{"compound": "Ti₄CoCu₃", "space_group": "#99", "method": "MACE-MPA-0 (machine-learned potential)", "energy of formation [eV/atom]": -0.14}